Simulation summary

| Formula | Symmetry | Case | Functional | Remark | Result |
|---|---|---|---|---|---|
| wurtzite GaN | P63mc | vacancy of N next to interstitial H, charge 0, Cs symmetry, local vibrational mode: the 2nd highest of 3, a bend or wag of H across its bonds to Ga and Ga | HSE06 at r2SCAN's lattice | - | harmonic wavenumber 842 cm-1 |
| Si–C bond cleavage by aqueous F⁻ in the low-k organosilicate cluster model SiF<sub>3</sub>-CH<sub>3</sub> | - | explicit solvation by 3 further H2O, 1 mol dm⁻³ etchant, associative mechanism as an alternative to the lowest route found | r2SCAN-D4/SMD//B3LYP-D4 | this method missed its lab check; rough, as a constrained structure stands in for a saddle | Gibbs energy barrier at 25 °C (largest rise from the reactants or any minimum reached first) 113.5 kJ/mol |
| clean rutile TiO<sub>2</sub>(110) surface | - | ligand transfer O* + SOCl2 → O-SOCl* + Cl*, which hands Cl to a top Ti atom (originally bonded to 5 O), 1.15 nm² slab cell | r2SCAN+rVV10 | sensitive to the slab's thickness | Bader charge of the reacting Ti atom at the transition state 2.34 e; Bader charge of the reacting O atom at the transition state -1.07 e; Bader charge of the reacting S atom at the transition state 1.82 e; Bader charge of the reacting Cl atom at the transition state -0.47 e |
| an isolated pair of neutral C and Mo atoms | - | lowest electronic state found, head-on collision, by centre-of-mass energy | scalar-relativistic MP2 | not checked against measurements | distance of closest approach (at 1000 eV) 0.4004 Å; distance of closest approach (at 3000 eV) 0.2564 Å |
| low quartz (SiO<sub>2</sub>) | - | F in an interstitial position adjacent to a N dopant on an O site, charge -1, spin 1/2, about C1 symmetry, nucleus: Si with 3 O at 1.62 to 1.63 Å and 1 N at 1.69 Å, 1.69 Å from the atom with the most spin | PBEsol on HSE06 geometries | - | net spin on the atom (in its Voronoi cell) 0.026 electrons |
| clean Si(001)-2×1, strained by −3.0% in its plane | - | neutral C atom on Si's site, A<sub>cell</sub> = 2.22 nm² | r2SCAN+rVV10 | includes a rearrangement of the surface | Hirshfeld charge of the C atom (in the third atomic layer (under a dimer row)) -0.28 e |
| gas-phase dissociative ionization e⁻ + RhCp(CO)(CNMe) → Rh(CO)(CNMe) + Cp⁺ + 2 e⁻ | - | CNMe: methyl isocyanide | PBE0-D3(BJ)//ωB97X-D3(BJ) | not checked against measurements | thermochemical threshold energy at 0 K 11.75 eV |
| a single Au adatom at an A step (with a square microfacet) of Al(111) | - | - | RPBE | the same calculation in r2SCAN+rVV10 missed its lab check on barriers | hopping barrier on the upper terrace 0.139 eV; hopping barrier along the step's foot 0.395 eV; barrier for descending the step by a hop, from its upper edge 0.153 eV; Ehrlich-Schwoebel barrier by a hop (descent saddle less terrace saddle) -0.044 eV; barrier for descending the step by exchange, from its upper edge 0.036 eV; Ehrlich-Schwoebel barrier by exchange (descent saddle less terrace saddle) -0.161 eV |
| the gas-phase ion-pair formation e⁻ + GeMe3(OMe) → GeMe3⁺ + OCH3⁻ + e⁻ | - | - | r2SCAN-D4//ωB97X-D3(BJ) | not checked against measurements | thermochemical threshold energy at 0 K 8.72 eV |
| amorphous In-Ga-Zn oxide (In:Ga:Zn = 5:1:3) | - | In atom (bonded to 6 O; 2.96 Å from the defect) at interstitial H (charge -1; as a hydroxyl; nearest metals Zn at 2.6 Å, In at 2.6 Å, Zn at 3.0 Å, In at 3.0 Å and In at 3.2 Å) | r2SCAN | such values missed their lab check, which had only other elements; a learned potential made the glass; it may ionize in a larger cell; metals trap two of the electrons, and in HSE06 such forms are almost never as stable as charge +1; includes a lasting rearrangement of the glass | quadrupole coupling C_Q of ¹¹⁵In 268 MHz; field-gradient asymmetry η 0.40 |
| monoclinic HfO<sub>2</sub>, space group P21/c, with Y on 12.5% and Nb on 12.5% of cation sites | - | no applied stress, one SQS realization with cell contents Hf<sub>24</sub>Y<sub>4</sub>Nb<sub>4</sub>O<sub>64</sub> | r2SCAN+rVV10 | not checked against measurements | Hill bulk modulus 165 GPa; Hill shear modulus 94 GPa |
| wurtzite GaN containing 2.08 at.% boron relative to total cations | - | no applied stress, one SQS realization with cell contents Ga<sub>47</sub>BN<sub>48</sub> | LDA | not checked against measurements | electromechanical coupling kt² 1.6 % |